Calculated properties

compound & space group & system & method & remark & result \\
\hline
AlGaAs (18.75% Al)/GaAsSb (31.25% Sb) heterostructure, pseudomorphic on GaAs(001) & - & - & HSE06 with spin–orbit coupling & - & conduction band offset ΔE$_{c}$ (positive if lower in Al$_{0.1875}$Ga$_{0.8125}$As) -0.0438 eV; valence band offset ΔE$_{v}$ (positive if lower in GaAs$_{0.6875}$Sb$_{0.3125}$) -0.582 eV; calculated energy gap of Al$_{0.1875}$Ga$_{0.8125}$As 1.53 eV; calculated energy gap of GaAs$_{0.6875}$Sb$_{0.3125}$ 0.909 eV \\
Te(10$\bar{1}$0)/RuSe$_{2}$(100) interface & - & - & r2SCAN+rVV10 with HSE06 band edges & - & valence band offset ΔE$_{v}$ (positive if lower in RuSe$_{2}$) 1.03 eV; conduction band offset ΔE$_{c}$ (positive if lower in RuSe$_{2}$) 0.213 eV \\
Cd$_{16}$O$_{3}$S$_{13}$ & P$\bar{4}$m2, no. 115 & - & r2SCAN+rVV10 & - & volumetric mass density 5.12 g cm⁻³; signed distance to the hull of all other phases (positive above) 35 meV per atom; crystal binding energy relative to isolated atoms 3.03 eV atom⁻¹ \\
KF(100) on CuInS$_{2}$(110) & - & - & r2SCAN+rVV10 & - & work per unit area to separate the interface into two free surfaces 0.420 J m-2; shortest interatomic distance across the interface 2.13 Å; interfacial dipole energy -2.98 eV \\
NaI(100) on CaTe(100), lattice match 2 & - & - & r2SCAN+rVV10 & - & work per unit area to separate the interface into two free surfaces 0.214 J m-2; shortest interatomic distance across the interface 3.57 Å; interfacial dipole energy -0.175 eV \\
I4/mmm Pt2Si(112) on Pm-3m BaSnO3(100) & - & - & r2SCAN+rVV10 with HSE06 band edges & this method failed a lab check: a barrier's change between two metals on one substrate & E$_{c}$ − E$_{F}$ at the interface 0.222 eV; E$_{F}$ − E$_{v}$ at the interface 2.36 eV \\
LiF(100) on AgCoO$_{2}$(0001) & - & - & r2SCAN+rVV10 & - & work per unit area to separate the interface into two free surfaces 0.279 J m-2; shortest interatomic distance across the interface 2.29 Å; interfacial dipole energy -1.77 eV \\
VH$_{2}$(110) on Li$_{3}$Sb(111), lattice match 2 & - & - & r2SCAN+rVV10 & this method failed a lab check: work of separation & work per unit area to separate the interface into two free surfaces 1.27 J m-2 \\
Ca$_{4}$GeHf$_{3}$O$_{12}$ & P$\bar{1}$, no. 2 & - & HSE06 & - & calculated band gap 5.87 eV \\
lanthanum thorium oxide (La$_{2}$Th$_{2}$O$_{7}$) & R$\bar{3}$m, no. 166 & partner: Al(001) & r2SCAN with HSE06's edges & - & n-type Schottky barrier height with Al(001) (r2SCAN with HSE06 band edges) 1.70 eV; p-type Schottky barrier height with Al(001) (r2SCAN with HSE06 band edges) 3.89 eV \\
SrO(100) on CaMg$_{2}$N$_{2}$(0001) & - & - & r2SCAN+rVV10 & - & work per unit area to separate the interface into two free surfaces 0.537 J m-2; shortest interatomic distance across the interface 2.20 Å; interfacial dipole energy -1.35 eV \\
CdBr$_{2}$(0001) [4H polytype] on trigonal La$_{2}$O$_{3}$(0001) & - & - & r2SCAN+rVV10 & - & work per unit area to separate the interface into two free surfaces 0.333 J m-2; shortest interatomic distance across the interface 3.44 Å; interfacial dipole energy -0.351 eV \\